{"compound": "TiI2 adsorbed on Al-terminated γ-TiAl(110)", "method": "rev-vdW-DF2", "shortest Ti-Ti bond length at the adsorbate/surface interface [Å]": 2.62, "d_min(Ti–Al), adsorbate Ti to surface Al [Å]": 2.82, "d_min(I–Al), adsorbate I to surface Al [Å]": 2.88, "internal Ti-I bond length of the adsorbate [Å]": 2.71}
{"compound": "amorphous ternary oxide containing indium and gallium in a mole ratio of 1 to 5", "system": "O atom (bonded to 3 Ga; 3.94 Å from the defect) at interstitial H (charge +1; as a hydroxyl; nearest metals Ga at 2.4 Å, Ga at 2.5 Å, In at 2.5 Å, Ga at 2.8 Å and Ga at 2.9 Å)", "method": "LAK on r2SCAN geometries", "remark": "such values missed their lab check; a learned potential made the glass", "oxygen-17 quadrupolar coupling C_Q [MHz]": 5.83}
{"compound": "α-cristobalite SiO2(101) slab with single (Q3) silanols at a coverage of 4.9 nm⁻²", "system": "N atom (in C6H17HfN2O2; bonded to 2 C and Hf; one of 2 alike) of the adsorbed product of the step O-Hf(NEtMe)3* + H2O2 → O-Hf(NEtMe)2(OOH)* + HNEtMe (earlier: Hf(NEtMe)4 binds at O-H and loses NEtMe as HNEtMe), coverage 0.61 per nm²", "method": "PBEsol ΔSCF on r2SCAN+rVV10 geometries", "remark": "not checked against measurements; the product may have lower forms", "N 1s core-level shift relative to N bonded to 2 C and one Hf in gas-phase Hf(NEtMe)4 [eV]": 0.07}
{"compound": "InGaZnO4 (amorphous, low density, 4.75 g/cm³)", "system": "Zn atom (bonded to 3 O at 1.84 to 1.91 Å), defect-free, quenched sample 3", "method": "r2SCAN with semicore states", "remark": "such values missed their lab check; a learned potential made the glass", "⁶⁷Zn quadrupole coupling C_Q (eQV_zz/h) [MHz]": 52.9}